Calculations on rock-salt BaSe in Fm-3m (at 3 GPa) with LDA yield a calculated smallest valence-to-conduction band gap at the same k-point of 1.738 eV. As measured, BaSe (NaCl structure, Fm-3m) at ambient pressure has a smallest direct gap of 3.66 eV (2 K, at X).